Computed values

When C substituting for B in BaIr2BP (I4mm) (1 in 5) is calculated with DFT (PBEsol), the energy of substitution is 1.8 eV.

We ran r2SCAN+rVV10 on the S_P defect in In6PAs2Sb3 (P3m1) (on 1 of 4 sublattice sites) and found that its energy of substitution is -0.4 eV.

We ran PET-OMAD-S (machine-learned potential) on the Pb_Ag defect (site 1 of 2) in Ag2CuAsS4 (I-4) (on 1 of 8 sublattice sites) and found that its energy of substitution is 0.2 eV.

We ran DFT (r2SCAN) on Ti substituting for La (site 2 of 2) in La2YScO6 (R3) (1 in 6) and found that its energy of substitution is 1.3 eV.

We ran vdW-DF-cx on the Cl_O defect (2-fold site) in KLiSO4 (P63) (on 1 of 24 sublattice sites) (remark: doubtful: it includes the strain energy of another functional's geometry) and found that its energy of substitution is 2.9 eV.

We ran PET-MAD-S 1.6 (machine-learned potential) on the In_Sn defect in Ca6Sn2NS (Fm-3m) (on 1 of 8 sublattice sites) and found that its energy of substitution is 0.9 eV.

We ran MACE-MPA-0 (machine-learned potential) on the Si_Ga defect in Ag2GaAlO4 (I-4) (on 1 of 4 sublattice sites) and found that its energy of substitution is -3.0 eV.

We ran r2SCAN+rVV10 on Mn substituting for Sc (site 2 of 3) in Sc3InN4 (Pmmn) (1 in 12) and found that its energy of substitution is 3.8 eV.

When the Cl_S defect (site 1 of 4) in SnMoS2Se2 (P1) (on 1 of 12 sublattice sites) is calculated with hybrid DFT (HSE06) (remark: doubtful: it includes the strain energy of another functional's geometry), the energy of substitution is -1.1 eV.

When the Li_Ag defect in Ba2AgZn4Al3 (P-4m2) (on 1 of 4 sublattice sites) is calculated with DFT (r2SCAN), the energy of substitution is 0.0 eV.

When Fe substituting for Cu (4-fold site) in Sr3Cu9Al2 (C2/m) (1 in 18) is calculated with PET-OMat-S (machine-learned potential), the energy of substitution is 0.9 eV.

We ran DFT (r2SCAN) on the Bi_Si defect (site 2 of 2) in ScSi2NbO8 (I-4) (on 1 of 4 sublattice sites) and found that its energy of substitution is 7.1 eV.